Simulation summary

Formula & Symmetry & System & Method & Density of states within about 0.4 eV of the Fermi energy [states/eV per atom] \\
\hline
NbWMo$_2$Se$_8$ & P3m1, #156 & $\mathrm{Al_{Mo}}$ center (site 2 of 2), Al doping level: 25% & DFT (LDA) & 0.286 \\
TiGeSi & P2, #3 & $\mathrm{Sc_{Ti}}$ center (next to 5 Ge, 5 Si and 4 Ti), Sc doping level: 25% & revPBE & 0.453 \\